compound & space group & system & theory & remark & result \\
\hline
ordered PtS$_{1.5}$Se$_{0.5}$ & C2/m & ultrathin sheet, 1 layer & r2SCAN+D3(BJ) & - & ionization energy 6.3 eV \\
PtNi$_{8}$(110) surface & I4/mmm & 10.6 Å film & DFT (r2SCAN) & - & electronic density of states near the Fermi level (within about 0.2 eV) 1.197 states/eV per atom; spin polarisation near the Fermi level -78.29 %; largest local magnetic moment (spin contribution) 0.929 μB \\
Ta2Fe3Ni & R-3m & - & DFT (PBEsol) & - & lattice parameter a 4.694 Å; lattice constant c 11.78 Å \\
TaTi4C5 & I4/m & (001) surface, 6.5 Å film & r2SCAN+SOC & - & electronic density of states near the Fermi level (within about 0.2 eV) 0.183 states/eV per atom \\
HfZrSeTe$_{3}$ & Cm & I on the Te site (site 2 of 3), 1 in 18 & r2SCAN+D3(BJ)-ATM & - & electronic density of states near the Fermi level (within about 0.4 eV) 0.260 states/eV per atom \\
La$_{2}$Pd$_{4}$Ga$_{3}$Si & C222 & Zn on the Ga site (4-fold site), 1 in 9 & hybrid DFT (HSE06) & - & electronic density of states near the Fermi level (within about 0.4 eV) 0.449 states/eV per atom \\
Cs$_{2}$PdBi$_{2}$(010) surface & Cmcm & 22.7 Å film & hybrid DFT (HSE06) & - & electron affinity 1.7 eV \\
FePd$_{2}$Cu & P4/mmm & - & EAM (force field) & doubtful: it relaxed to a cell whose proportions differ from the given one's by over 8% & c$_{44}$ 76.69 GPa; polycrystalline Poisson's ratio ν (Hill average) 0.369; isotropic aggregate V$_{P}$ 4.706 km/s; polycrystalline transverse sound velocity 2.146 km/s; Debye temperature from elastic constants 303.1 K \\
Y$_{2}$RhSi$_{2}$ & - & thin (100)-oriented layer, about 13 Å thick (on the ordered crystal's own axes), with La for the outermost Y & AM05 & - & vacuum work function 2.5 eV \\
Ir2B3 & P63/mmc & (10-10) surface, 8.0 Å film & vdW-DF2 & - & electronic density of states near the Fermi level (within about 0.2 eV) 0.246 states/eV per atom \\
ZrIn$_{6}$ & Fm-3m & neutral vacancy on the In sublattice, 28-atom cell, In-rich & WC & doubtful: it includes the strain energy of another functional's geometry & E$_{form}$ 0.3 eV \\
SrZrPt$_{2}$(110) surface & P4/mmm & 4.8 Å film & HISS & doubtful: it includes the strain energy of another functional's geometry & surface energy γ 0.9 J/m² \\
MgCoGa2 & P21/c & (010) surface, 7.1 Å film & DFT (PBEsol) & - & vacuum work function 4.4 eV \\
Sr$_{3}$As$_{2}$(100) surface & Immm & 13.7 Å film & WC & doubtful: it includes the strain energy of another functional's geometry & surface energy γ 0.7 J/m² \\
Y$_{2}$ZnAl(110) surface & Fm-3m & 7.5 Å film & mBEEF & doubtful: it includes the strain energy of another functional's geometry & surface energy γ 1.1 J/m² \\
Ta$_{4}$SnC$_{2}$As & P-6m2 & - & rev-vdW-DF2 & - & electronic density of states near the Fermi level (within about 0.2 eV) 0.383 states/eV per atom \\